Calculated properties

| Compound | Space group | System | Theory | Remark | Result |
|---|---|---|---|---|---|
| one Pd atom on free-standing monolayer h-BN with a four-atom hole (one N and its three neighbours) whose 6 rim atoms each carry one H | - | - | RPBE on r²SCAN+rVV10 geometries | the same calculation in r2SCAN+rVV10 missed its lab check | −ΔE_ads at the most stable site, relative to the free atom 0.51 eV; ΔE_TS for atom permeation, referenced to the gas-phase atom 0.29 eV; energy relative to an adatom on the pristine sheet at its deepest site -0.04 eV; energy relative to an adatom on the pristine sheet at the transition state for passing through 0.76 eV |
| one iron atom on a free-standing graphene sheet with a four-atom vacancy (a carbon atom and its three bonded neighbours removed) | - | - | r²SCAN+rVV10 | this method missed its lab check | −ΔE_ads at the most stable site, relative to the free atom 4.03 eV; ΔE at the most stable site vs. bulk Fe 0.86 eV; energy relative to an adatom on the pristine sheet at its deepest site -3.37 eV |
| one strontium atom on a free-standing graphene sheet with a four-atom vacancy (a carbon atom and its three bonded neighbours removed) | - | - | r²SCAN+rVV10 | this method missed its lab check | −ΔE_ads at the most stable site, relative to the free atom 4.39 eV; ΔE_TS for atom permeation, referenced to the gas-phase atom -2.38 eV; ΔE at the most stable site vs. bulk Sr -2.41 eV; E_f of the penetration transition state (μ_Sr = bulk Sr) -0.40 eV; energy relative to an adatom on the pristine sheet at its deepest site -3.14 eV; energy relative to an adatom on the pristine sheet at the transition state for passing through -1.13 eV |
| Cu | No. 225 | substitutional Al-Al pair on Cu sites, cell with 108 lattice sites, actual separation 3.58 Å, nominal site separation 3.57 Å, 4 mutual host neighbours | r²SCAN | this method missed its lab check on indium's pairs in Cu and Ag; may not be converged with the k-mesh | binding energy (positive for attraction) 0.012 eV |
| W adatom on free-standing 1H-MoSe2 monolayer with a MoSe_3 vacancy cut from the upper face, one Mo removed with three of its Se neighbours | - | - | HSE06+rVV10 on r²SCAN+rVV10 geometries | the same calculation in r2SCAN+rVV10 missed its lab check | −ΔE_ads at the most stable site, relative to the free atom 8.21 eV; ΔE_TS for atom permeation, referenced to the gas-phase atom -6.34 eV; energy relative to an adatom on the pristine sheet at its deepest site -6.65 eV; energy relative to an adatom on the pristine sheet at the transition state for passing through -4.78 eV |
| Al | Fm-3m | Mo-O pair (Mo on Al's site and interstitial O), 108-site supercell, 2.19 Å apart, sharing no host neighbours, O beside 3 Al | RPBE on rescaled r²SCAN geometries | not checked against measurements; takes r2SCAN's k-mesh correction, which is too large for this functional | binding energy (positive for attraction) -0.615 eV |
| single Li atom on freestanding pristine monolayer ZrS2 in the 1T phase | - | - | RPBE on r²SCAN+rVV10 geometries | the same calculation in r2SCAN+rVV10 missed its lab check | −ΔE_ads at the most stable site, relative to the free atom 2.83 eV |
| individual Re atom on a free-standing graphene membrane with one C vacancy, its 3 undercoordinated neighbours replaced by N | - | - | r²SCAN+rVV10 | this method missed its lab check; a second code binds it more weakly; a lower state that displaces an atom of the sheet isn't counted | −ΔE_ads at the most stable site, relative to the free atom 4.42 eV |
| one Sn atom on free-standing graphene with a six-atom hole (one ring) whose 6 rim atoms each carry one F | - | - | HSE06+rVV10 on r²SCAN+rVV10 geometries | the same calculation in r2SCAN+rVV10 missed its lab check; a lower state that displaces an atom of the sheet isn't counted | −ΔE_ads at the most stable site, relative to the free atom 0.46 eV; energy relative to an adatom on the pristine sheet at its deepest site 0.00 eV |
| single Al atom on a free-standing 1H-MoS2 sheet one layer thick, with one S vacancy on its upper face, stretched 2% biaxially | - | - | rev-vdW-DF2 on r²SCAN+rVV10 geometries | the same calculation in r2SCAN+rVV10 missed its lab check | −ΔE_ads at the most stable site, relative to the free atom 2.77 eV; ΔE_TS for atom permeation, referenced to the gas-phase atom 0.42 eV; energy relative to an adatom on the pristine sheet at its deepest site -0.97 eV; energy relative to an adatom on the pristine sheet at the transition state for passing through 2.22 eV |
| single V atom on suspended graphene with a one-ring pore (six C atoms removed) and N substituted at its 6 rim sites | - | - | HSE06+rVV10 on r²SCAN+rVV10 geometries | the same calculation in r2SCAN+rVV10 missed its lab check | −ΔE_ads at the most stable site, relative to the free atom 5.61 eV; energy relative to an adatom on the pristine sheet at its deepest site -4.85 eV |
| Ti single atom on defective free-standing 1H-MoS2 monolayer with one missing Mo atom | - | - | RPBE on r²SCAN+rVV10 geometries | the same calculation in r2SCAN+rVV10 missed its lab check | −ΔE_ads at the most stable site, relative to the free atom 11.70 eV; energy relative to an adatom on the pristine sheet at its deepest site -9.62 eV |
| 1H-MoSe2 monolayer, free-standing, with one top-side Se point vacancy and one Zn atom | - | - | RPBE on r²SCAN+rVV10 geometries | the same calculation in r2SCAN+rVV10 missed its lab check | −ΔE_ads at the most stable site, relative to the free atom 0.21 eV; ΔE_TS for atom permeation, referenced to the gas-phase atom 3.85 eV; energy relative to an adatom on the pristine sheet at its deepest site -0.35 eV; energy relative to an adatom on the pristine sheet at the transition state for passing through 3.71 eV |
| 1H-WS2 monolayer, free-standing, with one top-side S point vacancy and one Ru atom | - | - | rev-vdW-DF2 on r²SCAN+rVV10 geometries | the same calculation in r2SCAN+rVV10 missed its lab check | −ΔE_ads at the most stable site, relative to the free atom 4.98 eV; ΔE_TS for atom permeation, referenced to the gas-phase atom -0.32 eV; energy relative to an adatom on the pristine sheet at its deepest site -2.11 eV; energy relative to an adatom on the pristine sheet at the transition state for passing through 2.55 eV |
| individual Pd atom on a free-standing graphene membrane with one C vacancy, its 3 undercoordinated neighbours replaced by N | - | - | r²SCAN+rVV10 | this method missed its lab check | −ΔE_ads at the most stable site, relative to the free atom 2.97 eV; ΔE_TS for atom permeation, referenced to the gas-phase atom -0.11 eV; ΔE at the most stable site vs. bulk Pd 1.47 eV; E_f of the penetration transition state (μ_Pd = bulk Pd) 4.33 eV; energy relative to an adatom on the pristine sheet at its deepest site -1.46 eV; energy relative to an adatom on the pristine sheet at the transition state for passing through 1.41 eV |
| one palladium atom on an unsupported 1H-WSe2 monolayer with two neighbouring selenium vacancies on the upper side | - | - | r²SCAN+rVV10 | this method missed its lab check | −ΔE_ads at the most stable site, relative to the free atom 4.70 eV; ΔE_TS for atom permeation, referenced to the gas-phase atom -0.22 eV; ΔE at the most stable site vs. bulk Pd -0.26 eV; E_f of the penetration transition state (μ_Pd = bulk Pd) 4.22 eV; energy relative to an adatom on the pristine sheet at its deepest site -2.44 eV; energy relative to an adatom on the pristine sheet at the transition state for passing through 2.04 eV |